DFT results

## CaPtAu2 (P4/mmm)
r2SCAN results
density of states at the Fermi energy including spin-orbit interaction: 0.16 per eV per atom

## La2Ni3Ru (R-3m)
r2SCAN results
unscreened plasma frequency: 3.18 eV
√⟨v_F²⟩: 3.23 ×10⁵ m/s
electrical resistivity times electron MFP: 16.2 ×10⁻¹⁶ Ω m²
smallest intraband plasma frequency: 3.00 eV
maximum Drude plasma frequency: 3.51 eV
ρ × λ (best axis): 13.1 ×10⁻¹⁶ Ω m²

## Cs2Li2PaTe4 (C2/m)
r2SCAN+rVV10 results
Li–Te nearest-neighbor distance: 2.76 Å
Pa–Te nearest-neighbor distance: 3.08 Å
Cs–Te nearest-neighbor distance: 3.84 Å

## SrLaCu2Si2 (P-3m1)
r2SCAN results
unscreened plasma frequency: 3.46 eV
√⟨v_F²⟩: 5.99 ×10⁵ m/s
electrical resistivity times electron MFP: 26.1 ×10⁻¹⁶ Ω m²
smallest intraband plasma frequency: 0.49 eV
maximum Drude plasma frequency: 4.22 eV
ρ × λ (best axis): 17.5 ×10⁻¹⁶ Ω m²

## Y2In3Ga2 (Cmmm)
r2SCAN results
R at λ = 450 nm: 60 %
R at λ = 550 nm: 62 %
R at λ = 633 nm: 66 %
R at λ = 650 nm: 66 %

## Sc8Te (P-62m)
r2SCAN results
absorptive part of the interband relative permittivity at 0.5 eV: 22
absorptive part of the interband relative permittivity at 0.75 eV: 17
absorptive part of the interband relative permittivity at 1 eV: 24
absorptive part of the interband relative permittivity at 1.25 eV: 25
absorptive part of the interband relative permittivity at 1.5 eV: 24
absorptive part of the interband relative permittivity at 2 eV: 21

## C16H16N2O4Se (C2/c)
r2SCAN+rVV10 shifted to the HSE06 gap results
refractive index extrapolated to infinite wavelength: 1.85
electronic part of the relative permittivity (ε_el): 3.40
refractive index at 589 nm: 1.93
long-wavelength birefringence: 0.555
Δn(589 nm): 0.703
Abbe coefficient: 10

## Zr2RhGa3 (Cm)
r2SCAN results
orbital-resolved DOS at E_F for Zr 4d (eV⁻¹ per Zr atom): 1.01
orbital-resolved DOS at E_F for Rh 4d (eV⁻¹ per Rh atom): 0.63
orbital-resolved DOS at E_F for Ga 4s (eV⁻¹ per Ga atom): 0.021
orbital-resolved DOS at E_F for Ga 4p (eV⁻¹ per Ga atom): 0.21

## tetragonal tungsten bronze K2LaTa5O15
r2SCAN results
ratio of bulk to shear moduli (K/G): 1.71
longitudinal sound velocity: 6.67 km/s
transverse sound velocity: 3.83 km/s
average sound velocity: 4.25 km/s
characteristic Debye temperature Θ: 531 K
κ_min: 1.4 W/(m·K)

## Rb4Sm3PuS8 (R-3m)
r2SCAN+rVV10 results
formation enthalpy: -2.11 eV/atom

## Ca2MgRh3 (P63/mmc)
r2SCAN results
abs(C_Q) for Mg: 11.3 MHz
maximum magnesium nuclear quadrupole resonance (NQR) frequency: 3.39 MHz
principal component of the electric field gradient at the rhodium site: -4.88 ×10²¹ V/m²
EFG asymmetry parameter η at the Rh site: 0.08

## Ag5Zn6 (Immm)
r2SCAN results
unscreened plasma energy of the conduction electrons: 7.19 eV
minimum Drude plasma frequency over polarization directions: 6.45 eV
lowest plasmon excitation energy: 8.44 eV
−ε_1/ε_2 at 633 nm: 1.5
total solar absorptance of an opaque surface: 20 %
daylight transmission at 10 nm thickness: 28 %